DFT results

In2Au5Pd in Pbam, neutral V_Au defect (site 2 of 3), 32-atom simulation cell
functional: r2SCAN meta-GGA
average displacement of first-nearest-neighbor atoms away from the defect site: -0.067 angstrom
maximum host-atom displacement: 0.155 angstrom

Al2InPAs2 in P3m1, neutral V_Al defect (site 3 of 4), 48-atom simulation cell
functional: DFT (PBEsol)
average displacement of first-nearest-neighbor atoms away from the defect site: -0.040 angstrom
maximum host-atom displacement: 0.137 angstrom

InCu3O2 in Ibam, neutral Cu vacancy (site 1 of 2), 36-atom cell
functional: r2SCAN meta-GGA
average displacement of first-nearest-neighbor atoms away from the defect site: 0.031 angstrom
maximum host-atom displacement: 0.818 angstrom

MoNbTi6C4 in R3m, neutral Nb_Ti defect (site 2 of 2), 24-atom simulation cell
functional: r2SCAN meta-GGA
average displacement of first-nearest-neighbor atoms away from the defect site: 0.017 angstrom
maximum host-atom displacement: 0.021 angstrom

AlPdPt6 in P4/mmm, neutral Pt_Al defect, 32-atom simulation cell
functional: r2SCAN meta-GGA
average displacement of first-nearest-neighbor atoms away from the defect site: 0.036 angstrom
maximum host-atom displacement: 0.049 angstrom

Al2Ga3Sr3 in P21/m, neutral V_Al defect, 32-atom simulation cell
functional: r2SCAN meta-GGA
average displacement of first-nearest-neighbor atoms away from the defect site: 0.200 angstrom
maximum host-atom displacement: 0.382 angstrom

Al2Co4NbTi in P-4m2, neutral V_Nb defect, 32-atom simulation cell
functional: r2SCAN meta-GGA
average displacement of first-nearest-neighbor atoms away from the defect site: -0.056 angstrom
maximum host-atom displacement: 0.270 angstrom

SnGe14C in P3m1, neutral V_Sn defect, 64-atom simulation cell
functional: r2SCAN meta-GGA
average displacement of first-nearest-neighbor atoms away from the defect site: -0.565 angstrom
maximum host-atom displacement: 0.632 angstrom

La5Ca3Se8 in R-3m, neutral V_La defect (site 3 of 3), 32-atom simulation cell
functional: r2SCAN meta-GGA
average displacement of first-nearest-neighbor atoms away from the defect site: 0.016 angstrom
maximum host-atom displacement: 0.075 angstrom

RhNiF6 in P312, neutral V_F defect, 24-atom simulation cell
functional: r2SCAN meta-GGA
average displacement of first-nearest-neighbor atoms away from the defect site: 0.111 angstrom
maximum host-atom displacement: 0.191 angstrom

SnCdAg2Se4 in Pm, neutral Cd_Sn defect, 32-atom simulation cell
functional: r2SCAN meta-GGA
average displacement of first-nearest-neighbor atoms away from the defect site: 0.096 angstrom
maximum host-atom displacement: 0.157 angstrom

Sn3Si11 in I-4m2, neutral V_Si defect (site 6 of 6), 28-atom simulation cell
functional: r2SCAN meta-GGA
average displacement of first-nearest-neighbor atoms away from the defect site: -0.144 angstrom
maximum host-atom displacement: 1.002 angstrom

Sc6AsP2Sb3 in C2/m, neutral Sb vacancy (site 1 of 2), 36-atom cell
functional: r2SCAN meta-GGA
average displacement of first-nearest-neighbor atoms away from the defect site: 0.067 angstrom
maximum host-atom displacement: 0.081 angstrom

CaLa4Ag5 in P4/mmm, neutral Ca-on-La antisite (site 1 of 2), 40-atom cell
functional: r2SCAN meta-GGA
average displacement of first-nearest-neighbor atoms away from the defect site: -0.014 angstrom
maximum host-atom displacement: 0.065 angstrom

Nb3Sr4O10 in I4/mmm, neutral V_Sr defect (12-fold site), 34-atom simulation cell
functional: r2SCAN meta-GGA
average displacement of first-nearest-neighbor atoms away from the defect site: 0.044 angstrom
maximum host-atom displacement: 0.181 angstrom

Pt2SnS2Se4 in Cm, neutral Sn_Pt defect (next to 6 Se), 36-atom simulation cell
functional: r2SCAN+D3(BJ)
average displacement of first-nearest-neighbor atoms away from the defect site: 0.167 angstrom
maximum host-atom displacement: 0.224 angstrom